[PBEsol on HSE06 geometries] diamond cubic Si (Fd-3m), Cd on Si's site, charge 0, spin 1, about C3v symmetry, nucleus: Si with 4 Si at 2.36 Å, 3.73 Å from the atom with the most spin, mean of 6 alike (remark: the ground state is unsure; the isotropic part lacks core polarization): isotropic HFCC of ²⁹Si = -7.24 MHz, ²⁹Si anisotropic hyperfine parameter b (with A∥ = a + 2b) = -2.14 MHz